First-principles data

HSE06 on r²SCAN geometries predicts that an O atom (bonded to 1 In and 2 Ga; to 1 In, 2 Ga and 1 Zn without the defect; 2.89 Å from the defect) at an O vacancy holding one H (charge +1; as H on metal; the missing O was bonded to 1 In, 1 Ga and 2 Zn; nearest metals Ga at 1.9 Å, In at 2.3 Å, Zn at 2.6 Å, Zn at 3.1 Å and In at 3.6 Å) in amorphous InGaZnO₄ (remark: such values missed their lab check; a learned potential made the glass; includes a lasting rearrangement of the glass) has a C_Q(¹⁷O) of 5.43 MHz.